Computed values

compound & system & theory & remark & avg. ICOHP (Al–Al back bonds, intact), before modification, surface Al binding 1 added Br [eV] & back-bond strength as mean ICOHP after modification, intact Al–Al bonds of surface Al bonded to 1 added Br [eV] \\
\hline
initially bare Al(100), after adsorbing 0.8 Br per nm² & 1.27 nm² cell & r2SCAN+rVV10 & from a provisional projection & -2.06 & -1.86 \\